formula  symmetry  case  theory  electronic DOS in a window of about ±0.4 eV centered on the Fermi energy [states/eV per atom]
ordered TiSi$_{0.5}$Ge$_{0.5}$  P2/m  point defect Sb$_\text{Ge}$, +1.5% biaxial strain in the (001) plane (indexed on the ordered cell), 1 in 6  DFT-PBE  0.660
NbWMo  P3m1  -  DFT-PBEsol  0.510
Ti$_{4}$Nb$_{3}$Al$_{9}$  P4/mmm  vanadium on the titanium site (site 3 of 3), site fraction 1/8  DFT-PBEsol  0.659
ordered Hf$_{0.5}$Ti$_{0.5}$Ge  Amm2  point defect Zr$_\text{Hf}$, 25% Zr-doped  DFT-PBE  0.530